Computed values

Formula	System	Functional	Remark	Result
gas-phase protolysis Rh(acac)3 + HCl → Rh(acac)2Cl + Hacac	Hacac: acetylacetone (enol), acac: acetylacetonate	ωB97M-V//ωB97X-D3(BJ)	this method missed its lab check on activation energies	activation enthalpy ΔH‡ at 298 K for the singlet pathway from isolated reactants 92.1 kJ/mol
gas-phase reaction TaEtF4 → TaHF4 + C2H4	-	ωB97M-V//PBE0-D3(BJ) in PySCF	not checked against measurements	single-step enthalpy barrier at 298 K 141.0 kJ/mol
gas-phase reaction BiH2(OiPr) → BiH + iPrOH	-	ωB97M-V//PBE0-D3(BJ)	not checked against measurements; the products need a change of spin	single-step enthalpy barrier at 298 K 149.6 kJ/mol; Δ‡G (one step, 298 K, 1 bar) 151 kJ/mol; Δ‡G (one step, 500 K, 1 bar) 151 kJ/mol; Δ‡G (one step, 700 K, 1 bar) 152 kJ/mol
the gas-phase reaction Al(CH3CH(CH2)CH3)I2 → AlHI2 + CH3C(CH2)CH3	-	optB88-vdW//PBE0-D3(BJ)	the same calculation in ωB97M-V missed its lab check on main-group barriers; the saddle lies below the separated products	single-step activation enthalpy at 298 K 93.9 kJ/mol
gas-phase reaction HfI4 + cyclo[NHSiH2NHSiH2] → Hf(cyclo[NSiH2NHSiH2])I3 + HI	second reactant: a molecular model of a silazane ring of two Si; surface modeled: silicon nitride	PBE0-D3(BJ)//ωB97X-D3(BJ)	not checked against measurements; a structure keeps a stray imaginary mode	activation enthalpy ΔH‡ at 298 K for the singlet pathway from isolated reactants 30.6 kJ/mol
gas-phase abstraction Ru(CH2CHCHCH2)(PhEt) + OH → Ru(cyclo[C(CHCH3)CHCHCHCHCH])(CH2CHCHCH2) + H2O	PhEt: ethylbenzene	ωB97M-V//ωB97X-D3(BJ)	this method missed its lab check on activation energies	ΔH‡(298 K) relative to separated reactants on the doublet surface -54.4 kJ/mol
gas-phase reaction B(NEt2)3 → BH(NEt2)2 + EtN=CHMe	-	r2SCAN-D4//PBE0-D3(BJ)	not checked against measurements	single-step enthalpy barrier at 298 K 263.8 kJ/mol
gas-phase reaction VEt4 + H2O → VEt3(OH) + C2H6	-	CCSD(T)//PBE0-D3(BJ)	not checked against measurements; the barrier from the reactants' complex may be much higher	apparent enthalpy barrier of the single step at 298 K, relative to infinitely separated reactants 27.6 kJ/mol
the gas-phase reaction SiH3OCH(CH2N(CH3)2)(CH3) → Hdmap + SiH2	Hdmap: 1-dimethylamino-2-propanol	optB88-vdW//PBE0-D3(BJ)	the same calculation in ωB97M-V missed its lab check on main-group barriers; the saddle lies below the separated products	single-step activation enthalpy at 298 K 236.5 kJ/mol
gas-phase reaction WF5 + NH3 → WF4(NH2) + HF	-	ωB97M-V	not checked against measurements; the reactants first form a complex; the barrier from the reactants' complex may be much higher	apparent enthalpy barrier of the single step at 298 K, relative to infinitely separated reactants -12.8 kJ/mol; one-step Gibbs free energy barrier at 298 K and 1 bar relative to the separated reactants 37 kJ/mol; one-step Gibbs free energy barrier at 500 K and 1 bar relative to the separated reactants 70 kJ/mol; one-step Gibbs free energy barrier at 700 K and 1 bar relative to the separated reactants 102 kJ/mol; single-step activation entropy from isolated reactants at T = 298 K, p = 1 bar -166 J/(mol K)
gas-phase reaction Si(CH3)3(OC(CH3)(CHC(CH3)(O))) → Si(CH2)(CH3)(OC(CH3)(CHC(CH3)(O))) + CH4	-	CCSD(T)//PBE0-D3(BJ)	the same calculation in ωB97M-V missed its lab check on main-group barriers	single-step activation enthalpy at 298 K 314.4 kJ/mol
the gas-phase reaction AlMe2Cl + HF → AlMe2F + HCl	-	CCSD(T)//PBE0-D3(BJ)	not checked against measurements; the saddle lies below the separated products; the reactants first form a complex; the barrier from the reactants' complex may be much higher	apparent enthalpy barrier of the single step at 298 K, relative to infinitely separated reactants -33.4 kJ/mol